Simulation summary

Task: estimate the r2SCAN+rVV10 result for an antipolar o-Hf0.5Zr0.5O2 (001) film (Pbca, freestanding, 6 cation layers thick) (indexed with a = 10.0 Å, b = 5.2 Å, c = 5.1 Å, alternating Hf/Zr layers, coverage of 2 H2O per 53 Å² surface cell on each side) (remark: not checked against measurements; sensitive to the arrangement of H; the k-mesh can miss a band edge).
Answer: ionisation energy (mean of both faces) 6.45 eV, electron affinity E_vac − E_C (avg. of both sides) 1.80 eV and calculated band gap (counting any surface states) 4.7 eV

Task: estimate the one-shot HSE06 on r2SCAN+rVV10 orbitals and geometries result for a freestanding ZrO2 membrane with (001) faces and 4 cation layers, derived from the monoclinic P21/c polymorph (2 O per face in a 27 Å² surface unit cell, each replaced with 2 F) (remark: this method missed its lab check; the k-mesh can miss a band edge).
Answer: mean bulk-based ionization potential (IP) of the top and bottom surfaces 10.08 eV